Computed values

- Sc4InGaS2 in P-3m1, trigonal, 2:2 superlattice: DFT (PBEsol) calculated energy band gap 0.00 eV
- SnPbO2 in Pm, monoclinic, 1:1 superlattice: hybrid DFT (HSE06) calculated energy band gap 2.29 eV
- BaPbBr in R-3m, rhombohedral: AM05 calculated energy band gap 0.00 eV
- In4P2AsSb in I-4, tetragonal: TASK calculated energy band gap 0.93 eV